PBEsol run on Cu3Al(11-20) surface (space group P3m1), 5.3 Å thick film finished: WF = 4.32 eV